Compound	Case	Method	Remark	Result
an O vacancy holding one H in amorphous In-Ti oxide (In:Ti = 5:1)	mean over sites	HISS	a learned potential made the glass; not checked against measurements; in r2SCAN it would probably ionise first at some sites	minimum barrier for a single hop converting M–H to hydroxyl, q = +1 1.31 eV; minimum single-hop migration barrier of H among metal sites, q = +1 1.43 eV
amorphous gallium zinc oxide (Ga:Zn = 1:1 in atomic ratio) with interstitial oxygen	site-averaged	DD-PBE0	a learned potential made the glass; not checked against measurements; a lower hop is often missed	lowest single-hop barrier (charge -2, the spare oxide ion moves on) 0.88 eV
interstitial O in amorphous In-Ga-Zn oxide (In:Ga:Zn = 1:3:6)	mean over 3 sites with 1 In + 2 Ga around the defect's anion	hybrid DFT (HSE06)	a learned potential made the glass; not checked against measurements; it may sooner change its charge at some sites; a lower hop is often missed	lowest single-hop barrier (charge -2, the spare oxide ion moves on) 1.26 eV
amorphous indium gallium oxide (In:Ga = 3:1 in atomic ratio) with interstitial hydrogen	average over 17 sites with 2 In around the site	hybrid DFT (HSE06)	a learned potential made the glass; not checked against measurements; in r2SCAN it would probably ionise first at some sites	minimum single-hop migration barrier of H among metal sites, q = -1 0.82 eV
interstitial N$_{2}$ in amorphous InGaZnO_x (In:Ga:Zn = 2:1:2)	average over sites adjacent to voids	HISS	a learned potential made the glass; not checked against measurements; a lower hop is often missed; one hop doesn't show how mobile it is	minimum E$_{a}$ for one intersite jump of N$_{2}$ (q = 0) 1.40 eV
interstitial H in amorphous In-Nb oxide (In:Nb = 5:1)	mean over sites	hybrid DFT (HSE06)	a learned potential made the glass; not checked against measurements; only 4 of 12 sites gave a value; in r2SCAN it would probably ionise first at some sites	minimum barrier for a single hop converting M–H to hydroxyl, q = -1 0.95 eV